PBEsol gives Li2ScVRh4 [R-3m] a density of states within about 0.2 eV of the Fermi level of 0.603 states/eV per atom. WC predicts that tetragonal Hf2VRh [P4/mmm, tetragonal] has a density of states within about 0.2 eV of the Fermi level of 1.046 states/eV per atom and a mean Fermi velocity of 3.218 10⁵ m/s. r2SCAN gives tetragonal SrZn2Ge2 [I4/mmm, tetragonal] (at 0.5 gigapascals) a density of states within about 0.2 eV of the Fermi level of 0.177 states/eV per atom. PBEsol gives CoAuSi2 [Pmn21] a density of states within about 0.2 eV of the Fermi level of 0.350 states/eV per atom. LDA predicts that Pt2Si [I4/mmm] (+1.5% uniaxial strain along [001]) has a density of states within about 0.2 eV of the Fermi level of 0.237 states/eV per atom, a mean Fermi velocity of 11.11 10⁵ m/s, an energy relative to the unstrained cell of 1.778 meV/atom and a uniaxial stress, positive in tension of 2.705 GPa. PW91 gives monoclinic Pb3Pt2S4Se [Cm, monoclinic] a density of states within about 0.2 eV of the Fermi level of 0.402 states/eV per atom. PBEsol predicts that tetragonal TiAl [P4/nmm, tetragonal] ([110] axis strained uniaxially by +1%) has a density of states within about 0.2 eV of the Fermi level of 0.937 states/eV per atom and a uniaxial stress, positive in tension of 0.871 GPa. PBE gives L12 LuAl3 (+2% (001) biaxial strain, out-of-plane dimension fixed) a density of states within about 0.2 eV of the Fermi level of 0.378 states/eV per atom, an energy relative to the unstrained cell of 7.763 meV/atom and a mean in-plane stress, positive in tension of 3.581 GPa. revTPSS predicts that hexagonal TaNbN2 [P-6m2, hexagonal] has a density of states within about 0.2 eV of the Fermi level of 0.058 states/eV per atom. PBEsol predicts that trigonal Hf2MoCN2 [P3m1, trigonal] has a density of states within about 0.2 eV of the Fermi level of 0.350 states/eV per atom. PBEsol gives OsTcO6 [P4/mmm] (+1.5% uniaxial strain along [001], other dimensions held) a density of states within about 0.2 eV of the Fermi level of 0.304 states/eV per atom, an energy relative to the unstrained cell of 4.983 meV/atom and a uniaxial stress, positive in tension of 8.338 GPa. LDA (VWN) gives tetragonal W4N3 [I4/mmm, tetragonal] a density of states within about 0.2 eV of the Fermi level of 0.686 states/eV per atom. LDA gives orthorhombic Ru2NiSi6 [Immm, orthorhombic] a density of states within about 0.2 eV of the Fermi level of 0.367 states/eV per atom. revTPSS gives HfSiCSn [Pmm2] (on the lattice of GeSiCSn) a density of states within about 0.2 eV of the Fermi level of 0.718 states/eV per atom. RPBE predicts that hexagonal close-packed Ti has a density of states within about 0.2 eV of the Fermi level of 1.107 states/eV per atom. r2SCAN gives hexagonal LuPdIn [P-62m, hexagonal] a density of states within about 0.2 eV of the Fermi level of 0.587 states/eV per atom. PBE predicts that tetragonal PdPb2 [I4/mcm, tetragonal] has a density of states within about 0.2 eV of the Fermi level of 0.519 states/eV per atom. LDA predicts that hexagonal SbNbP2Cl2 [P-6m2, hexagonal] (at 2 gigapascals) has a density of states within about 0.2 eV of the Fermi level of 0.516 states/eV per atom. PBE predicts that trigonal IrRuNiAl3 [P3m1, trigonal] has a density of states within about 0.2 eV of the Fermi level of 0.402 states/eV per atom. PBE predicts that tetragonal RuO2 [I41/amd, tetragonal] has a density of states within about 0.2 eV of the Fermi level of 0.670 states/eV per atom. PBE predicts that VTaCSi [R3m] has a density of states within about 0.2 eV of the Fermi level of 0.906 states/eV per atom and a mean Fermi velocity of 3.462 10⁵ m/s. revPBE+SOC gives SiSn [P3m1] (at 4 GPa) a density of states within about 0.2 eV of the Fermi level of 0.147 states/eV per atom. PBEsol predicts that RhPt [R-3m] (-4.5% biaxial strain in the (10-10) plane, other dimensions held) has a density of states within about 0.2 eV of the Fermi level of 1.409 states/eV per atom, a mean Fermi velocity of 4.963 10⁵ m/s, an energy relative to the unstrained cell of 142.6 meV/atom and a mean in-plane stress, positive in tension of -40.53 GPa. PBE gives alpha-FeSi2 ([100] axis strained uniaxially by -0.75%) a density of states within about 0.2 eV of the Fermi level of 0.373 states/eV per atom, a mean Fermi velocity of 2.348 10⁵ m/s, an energy relative to the unstrained cell of 0.693 meV/atom and a uniaxial stress, positive in tension of -2.248 GPa. PW91+SOC predicts that LiAu [R-3m] has a density of states within about 0.2 eV of the Fermi level of 0.299 states/eV per atom and a mean Fermi velocity of 9.775 10⁵ m/s. LDA predicts that hexagonal TaWS2Se2 [P-6m2, hexagonal] has a density of states within about 0.2 eV of the Fermi level of 0.434 states/eV per atom. TPSS gives trigonal Mn2SSe [P3m1, trigonal] (remark: not the ground state; doubtful) a density of states within about 0.2 eV of the Fermi level of 0.190 states/eV per atom and a spin polarisation near the Fermi level of -30.80 %. PBEsol predicts that tetragonal NbOF2 [P4/mmm, tetragonal] has a density of states within about 0.2 eV of the Fermi level of 0.459 states/eV per atom and a mean Fermi velocity of 4.406 10⁵ m/s. PBEsol gives tetragonal Mn2ReCSn [P4/mmm, tetragonal] a density of states within about 0.2 eV of the Fermi level of 0.569 states/eV per atom, a spin polarisation near the Fermi level of -25.26 % and a largest spin moment on one atom of 1.335 μB. PBEsol predicts that rock-salt YAs [Fm-3m, cubic] (ε = -2.25% along [001], all other strain components zero) has a density of states within about 0.2 eV of the Fermi level of 0.118 states/eV per atom, an energy relative to the unstrained cell of 8.546 meV/atom and a uniaxial stress, positive in tension of -5.190 GPa. PW91 predicts that rhombohedral InCu3O2 [R-3m, rhombohedral] (+3.6% biaxial strain parallel to (0001)) has a density of states within about 0.2 eV of the Fermi level of 0.029 states/eV per atom, an energy relative to the unstrained cell of 6.520 meV/atom and a mean in-plane stress, positive in tension of 1.698 GPa. LDA predicts that trigonal Re2S3Se [P3m1, trigonal] has a density of states within about 0.2 eV of the Fermi level of 0.756 states/eV per atom.